Simulation summary

At the HSE12s level, a (100) thin film of CoSn$_2$ (cobalt distannide) (around 13 Å in thickness) shows a work function of 4.4 eV. According to GGA-PBEsol, the (010) surface of monoclinic Ag$_2$Al (Cm) (5.8 Å slab) has a work function of 4.3 eV. According to DFT-LDA, the (010) surface of orthorhombic PtPdSi$_2$ (Pmc2$_1$) (6.0 Å slab) has a work function of 5.0 eV. At the HSE level, the (100) surface of tetragonal Sc$_2$Mn$_2$CSi$_2$ (I4/mmm) (7.5 Å slab) (remark: doubtful) shows a work function of 3.7 eV. At the HSE level, the (001) surface of orthorhombic Sc$_5$ZrRu$_6$ (Immm) (6.7 Å slab) shows a work function of 4.2 eV. At the BLYP level, the (100) surface of Sc2In2GaN5 (C2/m) (13.8 Å film) shows a work function of 4.6 eV. At the GGA-PBEsol level, the (100) surface of tetragonal TiMo$_2$Al$_2$ (P4/mbm) (13.5 Å slab) shows a work function of 4.3 eV. According to HSE, the (110) surface of cubic Sr$_2$Ir (Fm$\bar{3}$m) (10.1 Å slab) has a work function of 2.9 eV. According to r²SCAN+SOC, the (001) surface of monoclinic HfTi$_4$C$_2$N$_3$ (C2/m) (9.7 Å slab) has a work function of 3.7 eV. At the GGA-PBEsol level, the (101) surface of La9Ga4 (I4/m) (14.0 Å film) shows a work function of 2.8 eV. At the GGA-PBEsol level, Sb-site Pb (PbSb) in a sheet of GeSbTe$_3$ (1 of 8 replaced) shows a work function of 4.9 eV. According to r²SCAN, the (100) surface of tetragonal Fe$_2$Co$_2$Ni (I4mm) (6.1 Å slab) has a work function of 4.2 eV. At the GGA-PBEsol level, the (10$\bar{1}$0) surface of hexagonal Sc$_2$Ni$_3$Zn (P6$_3$/mmc) (4.3 Å slab) shows a work function of 3.6 eV. At the vdW-DF-cx level, the (110) surface of CaPtAl4 (Cmcm) (8.1 Å film) (remark: doubtful: the cells may differ in a second way, such as a distortion that only some of them made, so their differences needn't come from the stated change) shows a work function of 3.8 eV. According to HSE, the (11-20) surface of Ti4SnC2Se (P-6m2) (4.8 Å film) has a work function of 3.7 eV. According to GGA-PBEsol, Te substituting for Br in a sheet of LuOBr (12.5% Te) (remark: doubtful) has a work function of 5.7 eV. According to GGA-PBEsol, the (001) surface of CrP4 (C2/c) (5.3 Å film) has a work function of 5.1 eV. According to GGA-PBEsol, the (11$\bar{2}$0) surface of rhombohedral Fe$_2$PtNi (R$\bar{3}$m) (3.9 Å slab) has a work function of 4.8 eV. According to optPBE-vdW, the (100) surface of tetragonal SrCaAg (I4mm) (9.5 Å slab) has a work function of 3.2 eV. At the GGA-PBEsol level, the (001) surface of PtPd3Ag2 (P21/m) (8.4 Å film) shows a work function of 4.9 eV. At the HSE level, a (11$\bar{2}$0) thin film of ScPdSi (with a thickness of about 11 Å, orientation given in the ordered crystal's own axes) shows a work function of 4.2 eV. According to r²SCAN, the (110) surface of tetragonal ordered Hf$_{0.75}$Zr$_{0.25}$Fe (P4/mmm) (4.4 Å slab) has a work function of 3.8 eV. According to DFT-LDA, the (10$\bar{1}$0) surface of hexagonal CaSb (P6$_3$/mmc) (16.4 Å slab) (remark: doubtful) has a work function of 3.2 eV. According to r²SCAN+D3(BJ)-ATM, the (010) surface of monoclinic IrP$_2$ (iridium diphosphide) (P2$_1$/c) (8.7 Å slab) has a work function of 5.2 eV.